formula; space group; theory; result
C6H8N2; P21/c; DFT-HSE06; "calculated minimum vertical gap between the valence and conduction bands 4.22 eV; calculated band gap including spin-orbit coupling 4.01 eV"
MgZrIr2; Fm-3m; DFT-r2SCAN; bulk elastic modulus 194 GPa